Simulation summary

PET-MAD-S 1.6 (machine-learned potential) predicts that In6AsPS4 [C2/m] has a lowest zone-center optical phonon frequency (negative if imaginary) of 24.13 1/cm.
r2SCAN predicts that TiWO5 [Amm2, #38] has a lowest zone-center optical phonon frequency (negative if imaginary) of -353.8 1/cm.